Within DFT (r2SCAN), crystalline Si₃Ge (P-4m2) with 1.9×10²⁰ cm⁻³ of Bi impurities at 0.521% Si-site occupancy (long-range-ordered alloy, q = 0 dopant with periodic images, nearest neighbors 2 Si and 2 Ge, r2SCAN lattice of the undoped host, site point group mm2, no SOC) (remark: the same calculation in HSE06 missed its lab check; another form is close in energy, and other methods may prefer it) is found to have a calculated change in the band gap (undoped host with as many electrons in jellium) of 0.001 eV.